Crystal; Space group; Functional; Result
Au3Sn2Si; C2/c, no. 15; DFT (r2SCAN); "nearest neighbours (Au–Si) 2.45 Å; nearest neighbours (Au–Sn) 2.78 Å"
CuMg2GaS4; I-42m, no. 121; DFT (r2SCAN); "nearest neighbours (Ga–S) 2.30 Å; nearest neighbours (Cu–S) 2.34 Å; nearest neighbours (Mg–S) 2.43 Å"
Al(HPO4)(H2PO4)·4H2O; P2_1, no. 4; r2SCAN+rVV10; "nearest neighbours (H–O) 0.97 Å; nearest neighbours (P–O) 1.51 Å; nearest neighbours (Al–O) 1.86 Å"
NaCoInF6; P-31c, no. 163; r2SCAN+U; "nearest neighbours (Co–F) 2.05 Å; nearest neighbours (In–F) 2.09 Å; nearest neighbours (Na–F) 2.32 Å"
ZrTi2Pd4As4; Pm, no. 6; DFT (r2SCAN); "nearest neighbours (Pd–As) 2.43 Å; nearest neighbours (Ti–As) 2.54 Å; nearest neighbours (Zr–As) 2.73 Å"
Rb2MnSnCl6; Fm-3m, no. 225; r2SCAN+U+rVV10; "nearest neighbours (Mn–Cl) 2.50 Å; nearest neighbours (Sn–Cl) 2.76 Å; nearest neighbours (Rb–Cl) 3.72 Å"
Zr3Zn2Al3; Cmcm, no. 63; DFT (r2SCAN); "nearest neighbours (Zn–Al) 2.46 Å; nearest neighbours (Zr–Al) 2.85 Å"
Pd3Pt2Sn2; C2/m, no. 12; DFT (r2SCAN); "nearest neighbours (Pd–Sn) 2.67 Å; nearest neighbours (Pt–Sn) 2.69 Å"
Bi2MnSbO8; Cmmm, no. 65; r2SCAN+U; "nearest neighbours (Mn–O) 1.93 Å; nearest neighbours (Sb–O) 1.99 Å; nearest neighbours (Bi–O) 2.20 Å"
KAc2TaO6; C2/m, no. 12; DFT (r2SCAN); "nearest neighbours (Ta–O) 1.84 Å; nearest neighbours (Ac–O) 2.46 Å; nearest neighbours (K–O) 2.66 Å"
K2Dy4Cu4Se9; C2/m, no. 12; DFT (r2SCAN); "nearest neighbours (Cu–Se) 2.44 Å; nearest neighbours (Dy–Se) 2.79 Å; nearest neighbours (K–Se) 3.27 Å"
La3Ni8In; R3m; DFT (r2SCAN); "nearest neighbours (Ni–Ni) 2.50 Å; nearest neighbours (La–Ni) 2.91 Å; nearest neighbours (Ni–In) 2.91 Å"
K2PaWO6; Fm-3m; DFT (r2SCAN); "nearest neighbours (W–O) 1.96 Å; nearest neighbours (Pa–O) 2.19 Å; nearest neighbours (K–O) 2.94 Å"
CrPd6Au5; Immm, no. 71; DFT (r2SCAN); "nearest neighbours (Pd–Au) 2.76 Å; nearest neighbours (Cr–Pd) 2.78 Å"
FrFeS2; C2/c, no. 15; r2SCAN+rVV10; "nearest neighbours (Fe–S) 2.23 Å; nearest neighbours (Fr–S) 3.61 Å"
Mn3Ir; P2_1/m, no. 11; DFT (r2SCAN); "nearest neighbours (Mn–Mn) 2.59 Å; nearest neighbours (Mn–Ir) 2.64 Å"